Simulation summary

HSE06 gives Sr3CaAu4Sb4 in Fmm2, no. 42 (remark: doubtful: the cell and its end members may not have kept one structure) an energy of mixing from SrAuSb and CaAuSb in the P-6m2 structure of 4.327 meV/atom.